tetragonal HfZr₄C₂N₃ [#107], Ta incorporated on the Zr sublattice (site 3 of 4), 1 of 20 replaced
functional: hybrid DFT (HSE06)
substitution energy E_sub: 0.59 eV

monoclinic ordered Hg₀.₄Zn₀.₆Se [#8], Fe incorporated on the Zn sublattice (site 1 of 3), 1 of 9 replaced
functional: r2SCAN+rVV10
substitution energy E_sub: 1.20 eV

hexagonal BaNi₃ [#194], Y incorporated on the Ba sublattice, 1 of 8 replaced
functional: PET-OMAD-S (machine-learned potential)
substitution energy E_sub: -0.53 eV

B8 AlP, N incorporated on the P sublattice, 1 of 24 replaced
functional: DFT (r2SCAN)
remark: doubtful: two programs disagree under PBEsol
substitution energy E_sub: -0.09 eV

orthorhombic Ba₂TiSnO₆ [#25], S incorporated on the O sublattice (site 1 of 5), 1 of 24 replaced
functional: DFT (PBEsol)
substitution energy E_sub: 3.74 eV

monoclinic ordered Sn₀.₃₇₅Ge₀.₃₇₅Si₀.₂₅ [#6], Al incorporated on the Sn sublattice (next to 3 Ge and 1 Sn), 1 of 12 replaced
functional: r2SCAN+SOC
remark: doubtful: it includes the strain energy of another functional's geometry
substitution energy E_sub: 0.04 eV

orthorhombic MgAg₂Ga₅ [#55], Zn incorporated on the Ga sublattice (site 2 of 3), 1 of 20 replaced
functional: hybrid DFT (HSE06)
substitution energy E_sub: -0.06 eV

trigonal Cu₂HfP₂ [#164], Ta incorporated on the Hf sublattice, 1 of 6 replaced
functional: PET-OMat-S (machine-learned potential)
substitution energy E_sub: 1.82 eV

monoclinic SrGa₄O₇ [#15], Sc incorporated on the Ga sublattice (site 2 of 2), 1 of 8 replaced
functional: DFT (PBEsol)
substitution energy E_sub: -3.43 eV

tetragonal Zr₃Pt₅ [#123], Na incorporated on the Zr sublattice (14-fold site), 1 of 12 replaced
functional: optPBE-vdW
remark: doubtful: it includes the strain energy of another functional's geometry
substitution energy E_sub: 2.62 eV

tetragonal SrNi₂Si₂N [#139], La incorporated on the Sr sublattice, 1 of 5 replaced
functional: vdW-DF
remark: doubtful: it includes the strain energy of another functional's geometry
substitution energy E_sub: -0.41 eV

cubic Zr₄Ru₇Si₆ [#229], Hf incorporated on the Zr sublattice, 1 of 8 replaced
functional: OFR2
remark: doubtful: it includes the strain energy of another functional's geometry
substitution energy E_sub: 0.05 eV